First-principles data

B2 AlCo (#221), external pressure of 3 GPa by PBE → unit-cell parameter a 2.836 Å, ρ 6.257 g cm⁻³, average distance from each atom to its closest neighbor 2.456 Å, shortest Co–neighbor distance in the first coordination shell 2.456 Å, longest Co–neighbour distance in the first coordination sphere 2.456 Å, (V − V_0)/V_0 -1.603 %; vs experimental value: AlCo (CsCl type, Pm-3m) at ambient pressure: a = 2.86 Å; AlCo (B2, Pm-3m) at ambient pressure: density = 6.14 g/cm³ (from lattice parameters)
CuCd4As3 (P-6m2), at 1.5 GPa by PBE+D3(BJ) → calculated E_gap 0.0 eV
SrHfSe3 (P4mm) by AM05 → calculated E_gap 0.3 eV
AsB3O6 (#5) by GLLB-SC → m_e* 1.34 mₑ